gas-phase reaction Hf(CH3)2Cp2 + SiH3NHSiH3 → Hf(N(SiH3)2)(CH3)Cp2 + CH4, second reactant: a molecular model of an imide bridge; surface modeled: silicon nitride by PBE0-D3(BJ)//ωB97X-D3(BJ) (remark: not checked against measurements) → 298 K activation enthalpy for the singlet channel measured from the separated-reactant asymptote 45.0 kJ/mol
amorphous InGaZnO$_{4}$ (a-InGaZnO$_{4}$), O atom (bonded to 1 In, 1 Ga and 1 Zn; 3.20 Å from the defect) at an O vacancy holding one H (charge +1; as H on metal; the missing O was bonded to 2 Ga and 1 Zn; nearest metals Ga at 1.8 Å, Zn at 2.0 Å, Ga at 2.8 Å, Zn at 3.2 Å and In at 3.3 Å) by DFT (r2SCAN) (remark: not checked against measurements; a learned potential made the glass; without the cell's charged background, about 0.2 eV higher per unit of positive charge; with the core hole its sign may differ) → O 1s BE shift (initial state only) vs. mean O BE of the defect-free film -0.89 eV, initial-state O 1s core-level binding energy shift relative to the same atom in the defect-free structure -0.28 eV
pristine TiN(100), O atom (bonded to 2 O) of intact adsorbed O3, coverage 0.86 per nm² by r2SCAN+rVV10 (remark: at best metastable, as a reacted form is lower) → bond distance R(O–O) 1.43 Å, vertical distance above the highest heavy atom of the adsorbate-free surface 2.6 Å
isolated neutral Y–I atom pair, lowest electronic state found, classical scattering by the repulsive part of the potential, I striking Y at rest, by laboratory energy by scalar-relativistic r2SCAN (remark: not checked against measurements) → S$_{n}$ at 243 eV 691 eV Å², S$_{n}$ at 728 eV 1260 eV Å², S$_{n}$ at 2427 eV 2240 eV Å², S$_{n}$ at 7282 eV 3570 eV Å²